First-principles data

Crystal & Space group & System & Method & Remark & Result \\
\hline
4H-silicon carbide & - & Al–O complex (Al_Si–O_C), 4H polytype, charge -1, C1 symmetry, local vibrational mode: the only one, mainly a stretch of Si-O, in a phonon gap & r2SCAN & the structure may be metastable in r2SCAN & share of the mode's kinetic energy (on the defect's O) 0.30; share of the mode's kinetic energy (on a nearby C) 0.16; share of the mode's kinetic energy (on a Si 1.71 Å from the defect's O) 0.14; share of the mode's kinetic energy (on an Al 1.91 Å from the defect's O) 0.02; angle of the motion from the c axis (for the defect's O) 20 degrees \\
diamond cubic Si & Fd-3m & interstitial H next to interstitial H, charge 0, nearly D2d symmetry, local vibrational mode: the 4th highest of 4, mainly a rattling of the whole H2 molecule & r2SCAN & - & share of the mode's kinetic energy (on one of the defect's two H) 0.47; share of the mode's kinetic energy (on the other of the defect's two H) 0.46; angle of the motion from a ⟨100⟩ direction (for one of the defect's two H) 11 degrees \\
monoclinic hafnium oxide & - & H–O complex (H_i–O_i), charge +1, at a 3-fold site of O, C1 symmetry, local vibrational mode: the 2nd highest of 4, a bend or wag of H across its bond to O & r2SCAN & - & share of the mode's kinetic energy (on the defect's H) 0.84; share of the mode's kinetic energy (on an O 0.97 Å from the defect's H) 0.08 \\
alpha-quartz silica & P3_221 & C–K complex (C_O–K_i), charge -1, C1 symmetry, local vibrational mode: the only one, in a phonon gap & r2SCAN & - & share of the mode's kinetic energy (on a nearby O, the lower in share of 2 such) 0.02; angle of the motion from the c axis (for the defect's C) 52 degrees \\
bixbyite indium oxide & - & O–O complex (O_i–O_i), charge 0, C1 symmetry, local vibrational mode: the 2nd highest of 2, mainly a stretch of O-O & r2SCAN & - & share of the mode's kinetic energy (on an O 1.49 Å from the defect's O) 0.50; share of the mode's kinetic energy (on the other of the defect's two O) 0.48; angle of the motion from a ⟨111⟩ direction (for the other of the defect's two O) 18 degrees \\
β-silicon nitride & - & B dopant on a Si site (B_Si), charge -1, Cs symmetry, local vibrational mode: the 2nd highest of 3, mostly of atoms other than the defect's B, in a phonon gap & r2SCAN & - & share of the mode's kinetic energy (on an N 1.63 Å from the defect's B, the higher in share of 2 such) 0.18; share of the mode's kinetic energy (on an N 1.63 Å from the defect's B, the lower in share of 2 such) 0.17; share of the mode's kinetic energy (on an N 1.60 Å from the defect's B) 0.14; share of the mode's kinetic energy (on a nearby Si, the highest in share of 5 such) 0.08; share of the mode's kinetic energy (on an N 1.62 Å from the defect's B) 0.07; share of the mode's kinetic energy (on a nearby Si, the 2nd highest in share of 5 such) 0.07 \\
wurtzite GaN & P63mc & Si on N's site, charge -1, C3v symmetry, local vibrational mode: the 2nd highest of 2, in a phonon gap & r2SCAN & - & share of the mode's kinetic energy (on the defect's Si) 0.55; share of the mode's kinetic energy (on a Ga 2.20 Å from the defect's Si) 0.11; share of the mode's kinetic energy (on a Ga 2.19 Å from the defect's Si) 0.05; angle of the motion from the c axis (for the defect's Si) 16 degrees \\
GaAs (gallium arsenide) & - & Si–H complex (Si_As–H_i), charge 0, nearly C3v symmetry, local vibrational mode: the 3rd highest of 6, mainly a stretch of Ga-Si & r2SCAN & - & share of the mode's kinetic energy (on the defect's Si) 0.78; share of the mode's kinetic energy (on a Ga 2.37 Å from the defect's Si, the highest in share of 3 such) 0.13; share of the mode's kinetic energy (on a Ga 2.37 Å from the defect's Si, the 2nd highest in share of 3 such) 0.04; share of the mode's kinetic energy (on a Ga 2.37 Å from the defect's Si, the 3rd highest in share of 3 such) 0.03; share of the mode's kinetic energy (on the defect's H) 0.02; angle of the motion from a ⟨111⟩ direction (for the defect's Si) 22 degrees \\
monoclinic ZrO2 & P21/c & Hf on Zr's site next to interstitial H, charge -1, C1 symmetry, local vibrational mode: the highest of 3 & r2SCAN & - & share of the mode's kinetic energy (on the defect's H) 0.97 \\
α-alumina & R-3c & C–Ca complex (C_O–Ca_Al), charge +1, C1 symmetry, local vibrational mode: the 2nd highest of 2 & r2SCAN & - & share of the mode's kinetic energy (on the defect's C) 0.48; share of the mode's kinetic energy (on an O 1.50 Å from the defect's C) 0.22; share of the mode's kinetic energy (on an O 1.56 Å from the defect's C) 0.05; share of the mode's kinetic energy (on an Al 1.92 Å from the defect's C) 0.05; share of the mode's kinetic energy (on an Al 1.93 Å from the defect's C) 0.03; angle of the motion from the c axis (for the defect's C) 50 degrees \\
Ge (germanium) & - & F–H complex (F_i–H_i), at the measured lattice, charge 0, C3v symmetry, local vibrational mode: the 2nd highest of 3, mainly a stretch of Ge-F & r2SCAN & the structure may be metastable in r2SCAN & share of the mode's kinetic energy (on the defect's F) 0.86; share of the mode's kinetic energy (on a Ge 1.80 Å from the defect's H) 0.13; angle of the motion from a ⟨111⟩ direction (for the defect's F) 0 degrees \\